1. PbCd3Se3Te [Pmm2, No. 25], +3% isotropic strain within the (010) plane: r²SCAN cell volume per atom 33.8 Å3/atom